Calculated properties

gallium nitride (GaN), gallium-on-nitrogen antisite defect (Ga_N), charge +3, spin 1/2, about Cs symmetry, nucleus: Ga with 2 N at 2.13 Å and 3 Ga at 2.38 to 2.39 Å, part of the defect and with the most spin
functional: hybrid DFT (HSE06)
remark: this charge is never the stable one; the isotropic part lacks core polarization
isotropic hyperfine parameter a(⁶⁹Ga): 427 MHz
dipolar hyperfine coupling T(⁶⁹Ga) (A∥ = A_iso + 2T): 126 MHz